Calculated properties

TaMo4 [I4/m], (211) surface plane by r2SCAN => electron work function 4.5 eV
YAu6Si2 [P4/mmm], (102) surface by r2SCAN => electron work function 4.6 eV
La3Pd2Sn3 [Cmcm], (170) surface plane by r2SCAN => electron work function 3.0 eV
Zr2Ni2P3 [C2/m], (10-1) surface plane, spin-unpolarized by r2SCAN => electron work function 4.3 eV
Tm4NiHg [F-43m], (110) surface plane, spin-unpolarized by r2SCAN => electron work function 3.5 eV
W2FeB2 [Immm], (013) surface plane by r2SCAN => electron work function 4.7 eV
SrMg5Al2 [Immm], (010) surface by r2SCAN => electron work function 3.4 eV
tetragonal pentavanadium trisilicide, (111) surface plane by r2SCAN => electron work function 4.4 eV
Nb3B2 [P4/mbm], (211) surface plane by r2SCAN => electron work function 3.9 eV; vs experiment: Nb3B2 (P4/mbm): work function = 3.3 eV (thermionic emission)
SrPd2Zn2 [I4/mmm], (103) surface plane by r2SCAN => electron work function 3.6 eV
Heusler Fe2VSi, (331) surface plane by r2SCAN => electron work function 4.1 eV
V5C2 [C2/m], (111) surface plane by r2SCAN => electron work function 3.9 eV
YRh2 [Fd-3m], (211) surface plane by r2SCAN => electron work function 3.8 eV
RuBe4 [I4/m], (211) surface by r2SCAN => electron work function 4.2 eV
B2 TiTc, (111) surface plane by r2SCAN => electron work function 3.9 eV
HfZn [Pm-3m], (310) surface plane by r2SCAN+rVV10 => electron work function 4.0 eV
Fe3AlSi2 [P6/mmm], (10-10) surface plane by r2SCAN => electron work function 4.4 eV
Ca4Hg3Bi [I4/mmm], (101) surface plane by r2SCAN => electron work function 2.9 eV
Mn3Ge2 [R-3m], (10-11) surface plane by r2SCAN => electron work function 4.3 eV
La4CoNi [P2_1/m], (012) surface plane, spin-unpolarized by r2SCAN => electron work function 2.6 eV
Bi5S7 [C2/m], (101) surface plane by r2SCAN+rVV10 => electron work function 4.2 eV
ordered Rb0.25Na0.75Hg [Pmma], (010) surface plane by r2SCAN => electron work function 1.8 eV
Ta4SiC2 [Cmcm], (130) surface plane by r2SCAN => electron work function 4.1 eV
LuPd2Si [Pnma], (301) surface plane by r2SCAN => electron work function 4.2 eV
W2AlB2 [P4/mbm], (201) surface plane by r2SCAN => electron work function 4.6 eV
Dy5AuTl4 [P4/mmm], (111) surface plane by PBEsol => electron work function 3.5 eV
CdSb2 [P-3m1], (01-11) surface plane by r2SCAN+D4 => electron work function 4.3 eV
BaCuSn2 [Cmcm], (150) surface by r2SCAN => electron work function 3.5 eV
V5InC2 [Immm], (015) surface plane by r2SCAN => electron work function 4.0 eV
Sc3Ni3Zn [Cmcm], (021) surface plane, spin-unpolarized by r2SCAN => electron work function 3.2 eV
Y2Al2Ge3 [C2/m], (100) surface plane by r2SCAN => electron work function 4.0 eV
Fe5Ir [Cmmm], (111) surface plane by r2SCAN => electron work function 4.1 eV